HNMe2 adsorbed on dried amorphous SiO2, with strained, exposed Si and 1.4 free OH per nm², coverage 0.69 per nm², intact by RPBE-D3//r²SCAN+rVV10 (remark: the same calculation in r2SCAN+rVV10 missed its lab check; one small patch, and a learned potential made the glass; the surface is metastable, as it has a lower form) → adsorption energy E_ads (negative = exothermic) -1.79 eV
MoCl5 adsorbed on Si(111), with one CH3 on each top Si atom, coverage 0.87 per nm², intact by HSE06-D3//r²SCAN+rVV10 (remark: not checked against measurements; the program warned about an electronic state; the gap nearly closes, so it's sensitive to the cell and method) → adsorption energy E_ads (negative = exothermic) -0.80 eV
AlMe2Cl adsorbed on β-Si3N4(10-10) with 4.5 NH2 and 4.5 NH per nm², coverage 0.76 per nm², intact by rev-vdW-DF2//r²SCAN+rVV10 (remark: not checked against measurements; counts from the monomer, though the vapour can be largely dimers) → adsorption energy E_ads (negative = exothermic) -1.81 eV
SiMe2Cl2 adsorbed on amorphous Al2O3 with 7.2 OH per nm², coverage 0.90 per nm², intact by ωB97M-V//r²SCAN+rVV10 (remark: not checked against measurements; one small patch, and a learned potential made the glass; the surface is metastable, as it has a lower form; at best metastable, as a reacted form is lower in r2SCAN+rVV10) → adsorption energy E_ads (negative = exothermic) -0.75 eV
Hf(NEtMe)4 adsorbed on fluorinated monoclinic HfO2(-111), with 18.3 F per nm², coverage 0.76 per nm², intact by HSE06-D3//r²SCAN+rVV10 (remark: not checked against measurements; the surface is metastable, as it has a lower form; a bond of the surface opens) → adsorption energy E_ads (negative = exothermic) -2.04 eV
CH3 on clean Mo(110), coverage 0.89 per nm², intact by r²SCAN+rVV10 (remark: this method missed its lab check) → adsorption energy E_ads (negative = exothermic) -2.65 eV
Ru(chd)(CO)3 adsorbed on Ru(0001) precovered with 3.8 NH per nm², 1.59 nm² cell, chd: 1,3-cyclohexadiene by rev-vdW-DF2 (remark: this method missed its lab check on clean surfaces) → E_ads (negative if bound) -3.24 eV, change in adsorbate binding energy from the clean surface (positive = weakened, negative = strengthened) 0.49 eV